Computed values

Task: estimate the PBEsol+SOC result for Ni₈AgAu (space group P2/m, no. 10) (remark: doubtful: it includes the strain energy of another functional's geometry).
Answer: energy of mixing from Ni4Ag and Ni4Au in the R-3m structure -6.245 meV/atom